Within DFT (PBE), Cd2ZnSeTe2 [P3m1, trigonal] is found to have a lattice parameter a of 4.463 Å, a unit-cell parameter c of 10.95 Å, a crystallographic density D_x of 5.489 g/cm^3 and an average nearest-neighbor distance ⟨d_NN⟩ of 2.666 Å.

Within rev-vdW-DF2, manganese phosphorus trisulfide (MnPS3) [C2/m, monoclinic] (under uniaxial strain of +0.75% in the [010] direction) is found to have a mean atomic volume of 20.0 Å^3/atom.

Within DFT-LDA, Ru4CoNiAl6 [Cmmm, orthorhombic] ((001) plane strained biaxially by +2%) is found to have a net magnetic moment μ of 0.00 Bohr magnetons per atom.

A nanosheet of lead selenide (PbSe) (cell parameters taken from SnSe) was studied in DFT (PBEsol), where its average nearest-neighbor distance ⟨d_NN⟩ equals 2.813 Å, its vertical height h between the lowest and highest atoms equals 2.845 Å and its ⟨d_NN⟩ (Pb site, 5-fold coordination) equals 2.961 Å.

Within DFT (PBEsol), a nanosheet of PdNb2S6 (biaxial strain ε_∥ = +1%) is found to have a vacuum work function of 5.70 eV.

Within DFT (PBEsol), CsNaSe [P4/nmm, tetragonal] (remark: without LO-TO splitting) is found to have a highest optical phonon frequency at Γ of 190 cm-1.

Within DFT (PBE), Re3Mn3In2C2 [P-4m2, tetragonal] (remark: not the ground state) is found to have a net magnetic moment μ of 0.65 Bohr magnetons per atom.

Within SevenNet-0 (machine-learned potential), La3TiAl2O9 [Cmmm, orthorhombic] ((001) plane strained biaxially by +1.6%) is found to have a mean atomic volume of 11.8 Å^3/atom.

Within mBJ, LaScNb2O8 [I-4, tetragonal] (under uniaxial strain of -3% in the [001] direction) is found to have a calculated min. direct gap of 4.378 eV.

Within DFT (PBE), a nanosheet of GeBiSbTe4 (biaxial strain ε_∥ = +1%) (remark: doubtful) is found to have an electron affinity (EA) of 4.48 eV.

RbLuSeTe [Pmm2, orthorhombic] was studied in PW91 (remark: doubtful), where its directional harmonic mean hole mass ⟨1/m_h*⟩⁻¹ equals 0.904 mₑ.

Within MACE-MPA-0 (machine-learned potential), Cu2CoAg [Pmmm] (remark: without LO-TO splitting) is found to have a highest optical phonon frequency at Γ of 216 cm-1.

Within DFT-LDA, Cs2TeI6 [Fm-3m] (+2% uniaxial strain along [111]) is found to have a calculated min. direct gap of 1.328 eV.

Sc2AlN3 [Immm] (+3% biaxial strain in the (001) plane, other dimensions held) was studied in DFT (PBEsol) (remark: doubtful), where its average electron effective mass equals 0.32 mₑ.

Within DFT (PBEsol), GeCSi6 [Cm, monoclinic] ((100) plane strained biaxially by -2.4%) is found to have a mean atomic volume of 17.4 Å^3/atom.

Cd2STe [P3m1, trigonal] ((0001) plane strained biaxially by +1%) was studied in B3LYP, where its calculated electronic band gap equals 1.14 eV.

Pd2Au [Immm, orthorhombic] was studied in PET-MAD-S 1.6 (machine-learned potential), where its min. optical phonon freq. at Γ (imag. as negative) equals 104.4 cm-1.

Within r2SCAN meta-GGA, MgZn2Te3 [P3m1] is found to have a lattice parameter a of 4.392 Å, a unit-cell parameter c of 21.71 Å, a crystallographic density D_x of 4.924 g/cm^3, an average nearest-neighbor distance ⟨d_NN⟩ of 2.670 Å, a minimum first-shell distance around Mg of 2.740 Å and a maximum distance from Mg to its first-shell neighbors of 2.804 Å.

AlYO3 [P3m1, trigonal] was studied in r2SCAN meta-GGA, where its calculated electronic band gap equals 3.51 eV.

B2 TiRu [Pm-3m, cubic] was studied in PET-OMat-S (machine-learned potential) (remark: without LO-TO splitting), where its highest optical phonon frequency at Γ equals 214 cm-1.

Mn2FeNi3 [Pmmm, orthorhombic] (under uniaxial strain of -3% in the [100] direction) was studied in vdW-DF-cx, where its electronic density of states near the Fermi level (within about 0.2 eV) equals 1.260 states/eV per atom, its spin polarization ratio near the Fermi energy equals 19.11 % and its largest local magnetic moment (spin contribution) equals 2.315 Bohr magnetons.

Within optB88-vdW, TaSiC2 [P63mc, hexagonal] (under an applied pressure of 5 GPa) is found to have a mean atomic volume of 12.2 Å^3/atom.

ScInAl2O6 [R3, rhombohedral] was studied in SevenNet-0 (machine-learned potential), where its min. optical phonon freq. at Γ (imag. as negative) equals 160.1 cm-1.

Within DFT-LDA, InNaO [P4/mmm, tetragonal] is found to have an E_form of -1.09 eV atom⁻¹.